[r2SCAN] In₅MgPt in P4/mmm, #123: unscreened plasma energy of free electrons = 6.72 eV, least unscreened plasma energy over polarisations = 6.41 eV, lowest plasmon = 11.79 eV, plasmonic quality −ε1/ε2 at 633 nm = 1.3, sunlight absorbed by an opaque piece = 19 %, daylight through a 10 nm film = 17 %
[r2SCAN] Fe2IrAl in F-43m: unscreened plasma energy of free electrons = 5.34 eV, lowest plasmon = 20.41 eV, plasmonic quality −ε1/ε2 at 633 nm = 0.08, sunlight absorbed by an opaque piece = 42 %, daylight through a 10 nm film = 20 %, mean interband ε2 from 800 to 2500 nm = 20
[r2SCAN] B₂Ta₂W in P4/mbm, #127: unscreened plasma energy of free electrons = 3.32 eV, least unscreened plasma energy over polarisations = 3.07 eV, sunlight absorbed by an opaque piece = 43 %, daylight through a 10 nm film = 21 %, mean interband ε2 from 800 to 2500 nm = 42
[r2SCAN] ScAgZn4 in P6/mmm: unscreened plasma energy of free electrons = 5.17 eV, least unscreened plasma energy over polarisations = 4.90 eV, lowest plasmon = 3.69 eV, width of clear window above plasmon = 0.00 eV, plasmonic quality −ε1/ε2 at 633 nm = 0.52, sunlight absorbed by an opaque piece = 34 %
[r2SCAN] Ga₂Pd₇Sr₃ in R3̄m, #166: unscreened plasma energy of free electrons = 3.36 eV, least unscreened plasma energy over polarisations = 2.67 eV, lowest plasmon = 7.97 eV, plasmonic quality −ε1/ε2 at 633 nm = 0.13, sunlight absorbed by an opaque piece = 41 %, daylight through a 10 nm film = 28 %
[r2SCAN] Sr2Rh2Sb in C2/c: unscreened plasma energy of free electrons = 1.86 eV, least unscreened plasma energy over polarisations = 1.31 eV, lowest plasmon = 11.02 eV, plasmonic quality −ε1/ε2 at 633 nm = 0.06, sunlight absorbed by an opaque piece = 48 %, daylight through a 10 nm film = 33 %
[r2SCAN] CuLa₂Pt in P2₁/m, #11: unscreened plasma energy of free electrons = 4.06 eV, least unscreened plasma energy over polarisations = 3.76 eV, lowest plasmon = 11.80 eV, plasmonic quality −ε1/ε2 at 633 nm = 0.34, sunlight absorbed by an opaque piece = 41 %, daylight through a 10 nm film = 39 %
[r2SCAN] Pt₆RhW in I4/mmm, #139: unscreened plasma energy of free electrons = 4.27 eV, least unscreened plasma energy over polarisations = 3.62 eV, plasmonic quality −ε1/ε2 at 633 nm = 0.46, sunlight absorbed by an opaque piece = 28 %, daylight through a 10 nm film = 12 %, width of hyperbolic range = 0.00 eV
[r2SCAN] CaGa₇Pd₅ in Imm2, #44: unscreened plasma energy of free electrons = 3.66 eV, least unscreened plasma energy over polarisations = 3.00 eV, lowest plasmon = 14.31 eV, plasmonic quality −ε1/ε2 at 633 nm = 0.49, sunlight absorbed by an opaque piece = 35 %, daylight through a 10 nm film = 27 %
[r2SCAN] D019 InSc₃: unscreened plasma energy of free electrons = 2.38 eV, least unscreened plasma energy over polarisations = 2.29 eV, lowest plasmon = 12.92 eV, plasmonic quality −ε1/ε2 at 633 nm = 0.17, sunlight absorbed by an opaque piece = 47 %, daylight through a 10 nm film = 34 %
[r2SCAN] Heusler Au₂InZr in Fm3̄m, #225: unscreened plasma energy of free electrons = 5.30 eV, lowest plasmon = 12.46 eV, plasmonic quality −ε1/ε2 at 633 nm = 0.05, sunlight absorbed by an opaque piece = 42 %, daylight through a 10 nm film = 20 %, mean interband ε2 from 800 to 2500 nm = 19
[r2SCAN] SrCaGa2Si2 in P63/mmc: unscreened plasma energy of free electrons = 3.11 eV, least unscreened plasma energy over polarisations = 3.06 eV, lowest plasmon = 13.34 eV, sunlight absorbed by an opaque piece = 55 %, daylight through a 10 nm film = 28 %, width of hyperbolic range = 0.10 eV
[r2SCAN+rVV10] KMnTe₂ in I4̄m2, #119: unscreened plasma energy of free electrons = 2.49 eV, least unscreened plasma energy over polarisations = 1.80 eV, lowest plasmon = 1.51 eV, width of clear window above plasmon = 0.87 eV, sunlight absorbed by an opaque piece = 68 %, daylight through a 10 nm film = 91 %
[r2SCAN] AlCu₃Mg₂ in P6₃/mmc, #194: unscreened plasma energy of free electrons = 5.53 eV, least unscreened plasma energy over polarisations = 5.04 eV, lowest plasmon = 13.13 eV, plasmonic quality −ε1/ε2 at 633 nm = 0.27, sunlight absorbed by an opaque piece = 28 %, daylight through a 10 nm film = 17 %
[r2SCAN] Al₃BaNi₂ in Cmcm, #63: unscreened plasma energy of free electrons = 2.82 eV, least unscreened plasma energy over polarisations = 2.65 eV, lowest plasmon = 12.21 eV, sunlight absorbed by an opaque piece = 45 %, daylight through a 10 nm film = 31 %, width of hyperbolic range = 0.00 eV
[r2SCAN] Ni₅Sr₂Zn₅ in Pmmm, #47: unscreened plasma energy of free electrons = 4.38 eV, least unscreened plasma energy over polarisations = 3.06 eV, lowest plasmon = 11.76 eV, plasmonic quality −ε1/ε2 at 633 nm = 0.65, sunlight absorbed by an opaque piece = 36 %, daylight through a 10 nm film = 37 %
[r2SCAN] EuGe₂Mo₂N in P4/mmm, #123: unscreened plasma energy of free electrons = 3.60 eV, least unscreened plasma energy over polarisations = 2.79 eV, lowest plasmon = 18.10 eV, sunlight absorbed by an opaque piece = 46 %, daylight through a 10 nm film = 19 %, width of hyperbolic range = 0.00 eV
[r2SCAN] NScTi₂Zn in P4/mmm, #123: unscreened plasma energy of free electrons = 3.01 eV, least unscreened plasma energy over polarisations = 2.42 eV, lowest plasmon = 14.83 eV, sunlight absorbed by an opaque piece = 49 %, daylight through a 10 nm film = 22 %, width of hyperbolic range = 0.00 eV
[r2SCAN+rVV10] Ca2Y4Sb3N2 in I4/mmm: unscreened plasma energy of free electrons = 1.81 eV, least unscreened plasma energy over polarisations = 0.29 eV, lowest plasmon = 14.43 eV, sunlight absorbed by an opaque piece = 69 %, daylight through a 10 nm film = 51 %, width of hyperbolic range = 0.09 eV
[r2SCAN] Y5Pt2Bi in I4/mcm: unscreened plasma energy of free electrons = 1.94 eV, least unscreened plasma energy over polarisations = 1.89 eV, lowest plasmon = 12.77 eV, plasmonic quality −ε1/ε2 at 633 nm = 0.14, sunlight absorbed by an opaque piece = 48 %, daylight through a 10 nm film = 41 %
[r2SCAN] La₃Ni₂Sn₃ in Cmcm, #63: unscreened plasma energy of free electrons = 2.28 eV, least unscreened plasma energy over polarisations = 1.91 eV, lowest plasmon = 12.83 eV, sunlight absorbed by an opaque piece = 50 %, daylight through a 10 nm film = 26 %, width of hyperbolic range = 0.00 eV
[r2SCAN] CoNbZr in Fmmm, #69: unscreened plasma energy of free electrons = 3.24 eV, least unscreened plasma energy over polarisations = 2.93 eV, lowest plasmon = 10.29 eV, plasmonic quality −ε1/ε2 at 633 nm = 0.17, sunlight absorbed by an opaque piece = 36 %, daylight through a 10 nm film = 17 %
[r2SCAN] AuLaSi₃Y in Fmmm, #69: unscreened plasma energy of free electrons = 2.82 eV, least unscreened plasma energy over polarisations = 2.51 eV, lowest plasmon = 14.50 eV, sunlight absorbed by an opaque piece = 49 %, daylight through a 10 nm film = 25 %, width of hyperbolic range = 0.00 eV
[r2SCAN] AlGa₂Hf in I4/mmm, #139: unscreened plasma energy of free electrons = 5.28 eV, least unscreened plasma energy over polarisations = 5.12 eV, lowest plasmon = 15.98 eV, sunlight absorbed by an opaque piece = 45 %, daylight through a 10 nm film = 16 %, width of hyperbolic range = 0.00 eV
[r2SCAN] AlCoFeGa in I4̄m2, #119: unscreened plasma energy of free electrons = 3.33 eV, lowest plasmon = 18.59 eV, plasmonic quality −ε1/ε2 at 633 nm = 0.00, sunlight absorbed by an opaque piece = 48 %, daylight through a 10 nm film = 27 %, width of hyperbolic range = 0.00 eV
[r2SCAN] Al₁₅Ba₂Mg₂ in R3̄m, #166: unscreened plasma energy of free electrons = 4.68 eV, least unscreened plasma energy over polarisations = 4.40 eV, lowest plasmon = 12.74 eV, plasmonic quality −ε1/ε2 at 633 nm = 0.86, sunlight absorbed by an opaque piece = 21 %, daylight through a 10 nm film = 13 %
[r2SCAN] LaSn₂Zn₂ in I4/mmm, #139: unscreened plasma energy of free electrons = 5.50 eV, least unscreened plasma energy over polarisations = 1.77 eV, lowest plasmon = 12.59 eV, plasmonic quality −ε1/ε2 at 633 nm = 0.30, sunlight absorbed by an opaque piece = 33 %, daylight through a 10 nm film = 19 %
[r2SCAN] Al₈La₃Zr in R3m, #160: unscreened plasma energy of free electrons = 2.34 eV, least unscreened plasma energy over polarisations = 2.14 eV, lowest plasmon = 13.63 eV, sunlight absorbed by an opaque piece = 38 %, daylight through a 10 nm film = 15 %, width of hyperbolic range = 0.00 eV
[r2SCAN] GaMnPt₅ in P4/mmm, #123: unscreened plasma energy of free electrons = 5.45 eV, least unscreened plasma energy over polarisations = 4.91 eV, lowest plasmon = 22.85 eV, plasmonic quality −ε1/ε2 at 633 nm = 0.12, sunlight absorbed by an opaque piece = 36 %, daylight through a 10 nm film = 17 %
[r2SCAN] BGa₂Ru₂Y in P4/mmm, #123: unscreened plasma energy of free electrons = 3.38 eV, sunlight absorbed by an opaque piece = 50 %, daylight through a 10 nm film = 33 %, mean interband ε2 from 800 to 2500 nm = 32
[r2SCAN] ordered SrMg₁.₅Cd₀.₅ in R3̄m, #166: unscreened plasma energy of free electrons = 4.57 eV, least unscreened plasma energy over polarisations = 4.51 eV, lowest plasmon = 9.41 eV, plasmonic quality −ε1/ε2 at 633 nm = 2.1, sunlight absorbed by an opaque piece = 25 %, daylight through a 10 nm film = 50 %
[r2SCAN] TiNb2Mo in P4/mmm: unscreened plasma energy of free electrons = 5.34 eV, least unscreened plasma energy over polarisations = 4.28 eV, lowest plasmon = 10.48 eV, plasmonic quality −ε1/ε2 at 633 nm = 0.08, sunlight absorbed by an opaque piece = 34 %, daylight through a 10 nm film = 18 %